CdHgOSe(100) surface (space group Pca2<sub>1</sub>), 6.7 Å thick film | r2SCAN meta-GGA | mean nearest-neighbor separation: 2.263 angstrom | distance between the top and bottom atomic planes of the slab: 5.896 angstrom | smallest interatomic separation: 2.116 angstrom
MnGa3 (space group P42/mnm), (100) surface, 15.4 Å film | DFT (PBEsol) | mean nearest-neighbor separation: 2.396 angstrom | distance between the top and bottom atomic planes of the slab: 13.79 angstrom | smallest interatomic separation: 2.240 angstrom
LaIrAl(10-10) surface (space group P-62m), 18.3 Å thick film | r2SCAN meta-GGA | mean nearest-neighbor separation: 2.753 angstrom | distance between the top and bottom atomic planes of the slab: 17.38 angstrom | smallest interatomic separation: 2.545 angstrom
CaZnP(110) surface (space group C2/m), 3.7 Å thick film | r2SCAN meta-GGA | mean nearest-neighbor separation: 2.525 angstrom | distance between the top and bottom atomic planes of the slab: 2.877 angstrom | smallest interatomic separation: 2.363 angstrom
Ca<sub>2</sub>SnO<sub>4</sub>(100) surface (space group Pbam), 8.6 Å thick film | HSE06 hybrid DFT | mean nearest-neighbor separation: 2.118 angstrom | distance between the top and bottom atomic planes of the slab: 8.063 angstrom | smallest interatomic separation: 1.968 angstrom
SrNiCu<sub>2</sub>(11-20) surface (space group R-3m), 8.2 Å thick film | r2SCAN meta-GGA | mean nearest-neighbor separation: 2.493 angstrom | distance between the top and bottom atomic planes of the slab: 6.420 angstrom | smallest interatomic separation: 2.333 angstrom
Ir<sub>3</sub>Co(11-20) surface (space group R-3m), 6.7 Å thick film | DFT (PBEsol) | mean nearest-neighbor separation: 2.505 angstrom | distance between the top and bottom atomic planes of the slab: 5.159 angstrom | smallest interatomic separation: 2.427 angstrom
WPtAu(100) surface (space group P4/nmm), 5.5 Å thick film | r2SCAN meta-GGA | mean nearest-neighbor separation: 2.687 angstrom | distance between the top and bottom atomic planes of the slab: 4.593 angstrom | smallest interatomic separation: 2.597 angstrom